Bi6HfO8(PO4)2 (C2), hole-type charge carriers | r²SCAN+SOC | thermoelectric power at 600 K and a carrier density of 1e+18 cm⁻³ 777 uV/K | thermoelectric power at 600 K and a carrier density of 1e+19 cm⁻³ 579 uV/K | thermoelectric power at 600 K and a carrier density of 1e+20 cm⁻³ 380 uV/K | thermoelectric power at 600 K and a carrier density of 1e+21 cm⁻³ 182 uV/K
Mg4P6N12S (I-43m), holes | r²SCAN+SOC (remark: The holes are so heavy that they may hop rather than move in bands, which the calculation assumes) | highest power factor normalised by the relaxation time at 300 K 21 ×10¹⁰ W/(m K² s) | highest power factor normalised by the relaxation time at 600 K 24 ×10¹⁰ W/(m K² s) | highest power factor normalised by the relaxation time at 900 K 25 ×10¹⁰ W/(m K² s)
Ga4AsP3 (P-43m), electron carriers | r²SCAN+SOC | thermoelectric power at 900 K and a carrier density of 1e+18 cm⁻³ -629 uV/K | thermoelectric power at 900 K and a carrier density of 1e+19 cm⁻³ -436 uV/K | thermoelectric power at 900 K and a carrier density of 1e+20 cm⁻³ -273 uV/K | thermoelectric power at 900 K and a carrier density of 1e+21 cm⁻³ -149 uV/K
InAl3N4 (Cm) | r2SCAN meta-GGA | vibrational free energy at 50 K 88 meV atom⁻¹ | vibrational free energy at 100 K 87 meV atom⁻¹ | vibrational free energy at 200 K 82 meV atom⁻¹ | vibrational free energy at 298 K 71 meV atom⁻¹ | vibrational free energy at 600 K 8 meV atom⁻¹ | vibrational free energy at 1000 K -129 meV atom⁻¹